Computed values

crystal & space group & theory & remark & formation energy per atom [eV/atom] & experiment \\
\hline
Pt3 Sn1 Y3 & Cmcm & PBEsol & - & -1.1 & - \\
Cu1 Pt5 & Cmmm & r2SCAN & - & -0.1 & - \\
Ge1 Mg2 Pb3 S8 Sn2 & C2/m & HSE06 & - & -0.6 & - \\
SrIn2SnO6 & R-3 & r²SCAN+rVV10 & doubtful: it includes the strain energy of another functional's geometry & -2.2 & - \\
Rb2MgPo2 & Ibam & optB88-vdW & - & -1.0 & - \\
Mg1 Pb2 S1 Se2 & Cmc2$_{1}$ & PET-OMat-S (machine-learned potential) & - & -0.8 & - \\
anatase-type SnO$_{2}$ & - & r2SCAN & - & -1.8 & SnO2 (P42/mnm): formation enthalpy = -577.6 kJ/mol (298 K) \\
Ba5 Mn5 O13 & P4/m & HSE06 & doubtful: it includes the strain energy of another functional's geometry & -2.3 & - \\